Calculated properties

Crystal; Space group; System; Functional; Remark; Result
Cs3Li3As2; R-3m; neutral Li vacancy, 32-atom cell; MGGAC; -; "net spin moment of the cell 1 μB; largest spin moment on one atom 0.201 μB"
rhombohedral Cd3HgZn4Te8; R3m, rhombohedral; Ga substitutional on Zn (Ga_Zn) (site 2 of 4), sublattice concentration 1/12; DFT-LDA; doubtful; "net spin moment of the cell 0.300 μB; largest spin moment on one atom 0.075 μB"
cubic palladium diselenide; Pa-3, cubic; As substitutional on Pd (As_Pd), sublattice concentration 1/8; HSE06 hybrid DFT; -; density of states within about 0.4 eV of the Fermi level 0.423 states/eV per atom
rhombohedral LaAu4AgGa2(11-20) surface; R-3m, rhombohedral; film thickness 11.1 Å; HSE06 hybrid DFT; doubtful: it includes the strain energy of another functional's geometry; surface energy 0.85 J/m2